{"formula": "Ni3Si", "sg": "Pm-3m, no. 221", "case": "Cu solute, element-rich limits at μi = μi(pure element) or where a vacancy formation energy reaches zero, other compounds neglected", "xc": "RPBE on r²SCAN geometries", "remark": "the same calculation in r2SCAN missed its lab check; this route is in doubt", "activation energy for Ni-vacancy-mediated diffusion at equilibrium under Ni-rich conditions, referenced to the most stable site [eV]": 2.29, "Q (V_Ni mechanism, equilibrium, Si-rich, from the most stable site) [eV]": 1.71}
{"formula": "Al3Ni2", "sg": "P-3m1, no. 164", "case": "Au solute, element-rich limits at μi = μi(pure element) or where a vacancy formation energy reaches zero, other compounds neglected", "xc": "PBEsol on r²SCAN geometries", "remark": "the same calculation in r2SCAN missed its lab check; this route is in doubt", "activation energy for Ni-vacancy-mediated diffusion at equilibrium under Ni-rich conditions, referenced to the most stable site [eV]": 5.39, "Q (V_Al mechanism, equilibrium, Ni-rich, from the most stable site) [eV]": 2.94, "Q (V_Ni mechanism, equilibrium, Al-rich, from the most stable site) [eV]": 3.09, "activation energy for Al-vacancy-mediated diffusion at equilibrium under Al-rich conditions, referenced to the most stable site [eV]": 5.82}